DFT results

Compound & Space group & System & Method & Result \\
\hline
VO2(M1) & P21/c & bands: r2scan & constrained RPA (on r²SCAN's bands without spin) & cRPA Hubbard U for the frontier d bands 3.1 eV; Hund's exchange J_H of the frontier d bands from constrained RPA 0.43 eV; U/W (cRPA, frontier d bands) 1.17; ratio of the intersite electron-transfer energy cost to the hopping-induced orbital broadening 1.37 \\
AgZn3O4 & P4_2/mmc & bands: r2scan & constrained RPA (on r²SCAN's bands without spin) & cRPA Hubbard U for the frontier d bands 2.2 eV; U/W (cRPA, frontier d bands) 2.21; ratio of the intersite electron-transfer energy cost to the hopping-induced orbital broadening 1.97 \\